Simulation summary

Task: estimate the r2SCAN result for the (010) KMnF4 surface (space group P21/c) (t_film = 3.8 Å).
Answer: electron affinity χ 4.74 eV